First-principles data

When substitutional beryllium on the gallium site paired with substitutional magnesium on the gallium site in wurtzite gallium nitride (P6$_3$mc, #186) (net spin 1 μB at charge -1 and 0 μB at charge -2) is calculated with r2SCAN (remark: the pair isn't bound at some charges; from an extrapolated curve; such barriers missed their lab check, and real ones can be far lower), the Marcus capture barrier (electron capture at charge -1) is 2.47 eV, the classical capture barrier from the configuration-coordinate curves (hole capture at charge -2) is 0.15 eV and the Marcus capture barrier (hole capture at charge -2) is 0.09 eV.
We ran DD-r2SCAN on substitutional technetium on the cadmium site in cubic cadmium telluride (net spin 4 μB at charge +1 and 5 μB at charge 0) (remark: the spin is unsure; from an extrapolated curve; such barriers missed their lab check, and real ones can be far lower) and found that its Marcus capture barrier (electron capture at charge +1) is 1.51 eV, its classical capture barrier from the configuration-coordinate curves (hole capture at charge 0) is 0.00 eV and its Marcus capture barrier (hole capture at charge 0) is 0.00 eV.
When substitutional molybdenum on the gallium site in beta-gallium oxide (on the Ga site with 6 O neighbours at a mean 2.00 Å, net spin 1 μB at charge +2 and 2 μB at charge +1) is calculated with HSE06 (remark: such barriers missed their lab check, and real ones can be far lower), the Marcus capture barrier (electron capture at charge +2) is 0.32 eV.
When In on Zn's site next to a vacancy of Zn in wurtzite ZnO (P63mc) (net spin 2 μB at charge +1 and 1 μB at charge 0) is calculated with HSE06 (remark: the carrier changes its orbital on the way; such barriers missed their lab check, and real ones can be far lower), the Marcus capture barrier (electron capture at charge +1) is 0.71 eV, the classical capture barrier from the configuration-coordinate curves (hole capture at charge 0) is 0.02 eV and the Marcus capture barrier (hole capture at charge 0) is 0.02 eV.
When substitutional nitrogen on the oxygen site in A-lanthanum oxide (net spin 0 μB at charge +1 and 1 μB at charge 0, in a metastable form at charge +1) is calculated with DD-r2SCAN (remark: one charge is never the lowest (negative U); a lower electronic state was found; the carrier changes its orbital on the way; one vibration describes it poorly; such barriers missed their lab check, and real ones can be far lower), the Marcus capture barrier (electron capture at charge +1) is 0.07 eV.
When substitutional magnesium on the silicon site paired with a silicon-on-nitrogen antisite defect in β-silicon nitride (on the N site with 3 Si neighbours at a mean 1.74 Å, net spin 1 μB at charge +2 and 0 μB at charge +1, in a metastable form at charge +1) is calculated with HSE06 (remark: it has rearranged away from the named sites; a lower electronic state was found; other motions may carry the capture; such barriers missed their lab check, and real ones can be far lower), the Marcus capture barrier (electron capture at charge +2) is 0.79 eV.
When substitutional iridium on the gallium site in zinc-blende gallium phosphide (F$\bar{4}$3m, #216) (net spin 1 μB at charge +1 and 0 μB at charge 0) is calculated with DD-r2SCAN (remark: the spin is unsure; a lower electronic state was found; such barriers missed their lab check, and real ones can be far lower), the Marcus capture barrier (hole capture at charge 0) is 0.23 eV.
We ran HISS on Cu on Y's site in cubic Y2O3 (Ia-3) (on the Y site with 6 O neighbours at a mean 2.28 Å, net spin 1 μB at charge +1 and 2 μB at charge 0, in a metastable form at charge 0) (remark: the host also self-traps holes; such barriers missed their lab check, and real ones can be far lower) and found that its Marcus capture barrier (hole capture at charge 0) is 0.00 eV.
We ran r2SCAN on substitutional sulfur paired with oxygen at an interstitial site in diamond cubic silicon (Fd$\bar{3}$m, #227) (net spin 0 μB at charge +2 and 1 μB at charge +1) (remark: other motions may carry the capture; the carrier moves to other atoms on the way, and a lower barrier may exist; such barriers missed their lab check, and real ones can be far lower) and found that its Marcus capture barrier (electron capture at charge +2) is 0.34 eV.
We ran HSE06 on substitutional arsenic on the nitrogen site in wurtzite aluminum nitride (net spin 1 μB at charge +1 and 0 μB at charge 0) (remark: such barriers missed their lab check, and real ones can be far lower) and found that its Marcus capture barrier (hole capture at charge 0) is 0.07 eV.
We ran r2SCAN on F on O's site next to a vacancy of O in α-quartz SiO2 (P3221) (net spin 1 μB at charge +2 and 0 μB at charge +1, in a metastable form at charge +1) (remark: one charge is never the lowest (negative U); the pair isn't bound at some charges; such barriers missed their lab check, and real ones can be far lower) and found that its Marcus capture barrier (electron capture at charge +2) is 1.55 eV, its classical capture barrier from the configuration-coordinate curves (hole capture at charge +1) is 0.00 eV and its Marcus capture barrier (hole capture at charge +1) is 0.00 eV.
When Sr on Zr's site in monoclinic ZrO2 (P21/c) (net spin 0 μB at charge 0 and 1 μB at charge -1, in a metastable form at charge 0) is calculated with HSE06 (remark: one charge is never the lowest (negative U); the carrier changes its orbital on the way; the host also self-traps holes; from an extrapolated curve; such barriers missed their lab check, and real ones can be far lower), the Marcus capture barrier (hole capture at charge -1) is 0.27 eV.